DFT results

When Ca2FeIr4Si3 [P-4m2] is calculated with DFT (r2SCAN), the formation energy is -0.9 eV per atom.
We ran DFT (r2SCAN) on Cs₂SrHgF₆ [Fm3̄m, #225] and found that its average net Bader charge per Cs atom is 0.92 e, its average net Bader charge per Sr atom is 1.69 e, its average net Bader charge per Hg atom is 1.31 e and its average net Bader charge per F atom is -0.81 e.
When Ba₄ONF₂ [P2/m, #10] is calculated with DFT (r2SCAN), the per-atom electron population of the occupied F(2p) states is 5.7 and the EF-referenced center of mass of the occupied F 2p partial DOS is -7.59 eV.
We ran r2SCAN+rVV10 on Rb₂Cu₂PaTe₄ [C2/m, #12] and found that its absolute value of the spin moment μS at the Pa site (SOC included) is 0.97 Bohr magnetons.
We ran DFT (r2SCAN) on Tm₂Co₃Si₅ [C2/c, #15] and found that its total magnetization excluding 4f moments is 0.63 μB per formula unit, its magnetization μ₀M without 4f moments is 0.051 T and its percentage spin polarisation at EF without 4f moments is -2.
We ran DFT (r2SCAN) on CaYAuSi₃ [Fmmm, #69] and found that its NN Si–Si separation is 2.31 Å, its first-neighbor distance r(Au–Si) is 2.40 Å, its first-neighbor distance r(Y–Si) is 3.09 Å and its first-neighbor distance r(Ca–Au) is 3.16 Å.
We ran r2SCAN+rVV10 on LiAcI₄ [C2/m, #12] and found that its electron band mass is 0.97 m₀.
When La2Au3InGe4 [P-4m2] is calculated with DFT (r2SCAN), the unscreened free-electron (Drude) plasma energy is 3.18 eV, the minimum principal-axis bare plasma energy ħω_p,min is 2.16 eV, the lowest plasmon frequency is 12.77 eV, the quasi-static Q_LSPR (−ε1/ε2) at 633 nm is 0.01, the solar absorptance of an opaque sample is 39 % and the VLT (10 nm film) is 20 %.